When the gas-phase protolysis Sc(Me-amd)Cp2 + N2H4 → Sc(NH2NH)Cp2 + HMe-amd (HMe-amd: N,N'-dimethylacetamidine, Me-amd: N,N'-dimethylacetamidinate) is calculated with transition-state theory with Eckart tunneling on PW6B95-D3(BJ)//ωB97X-D3(BJ) (remark: the same calculation in ωB97M-V missed its lab check on rates; overstated, as the saddle lies below the reactants), the common logarithm of the high-pressure limiting rate coefficient in cm³ molecule⁻¹ s⁻¹ at 100 °C is -18.0, the common logarithm of the high-pressure limiting rate coefficient in cm³ molecule⁻¹ s⁻¹ at 200 °C is -16.2, the common logarithm of the high-pressure limiting rate coefficient in cm³ molecule⁻¹ s⁻¹ at 300 °C is -15.8 and the common logarithm of the high-pressure limiting rate coefficient in cm³ molecule⁻¹ s⁻¹ at 400 °C is -15.7.
When Pr-substituted polar orthorhombic Hf₀.₅Zr₀.₅O₂ with Pr on 12.5% of cation sites and 3.12% of the O sites vacant to compensate it (stress-free, one quasi-random Hf14Zr14Pr4O62 cell) is calculated with DFT-PBEsol (remark: not checked against measurements), the K_VRH is 191 GPa and the shear modulus G (VRH) is 81 GPa.